| crystal | system | functional | remark | net Rh deposition per ALD cycle at 200 °C [atoms/nm²] |
|---|---|---|---|---|
| thermal ALD of Rh on Rh(111) from Rh(C2H4)2(acac), then H2O2 | doses: 10 Pa for 2 s then 100 Pa for 10 s, with 5 s purges, acac: acetylacetonate | a mean-field microkinetic model on r2SCAN+rVV10//rev-vdW-DF2 (worse than guessing on published processes) | this model missed its lab check; the model has no sink for the precursor's carbon, so any that stays limits growth; the slab's lower magnetic state isn't used; self-limited growth, with solid C favoured | 1.6 |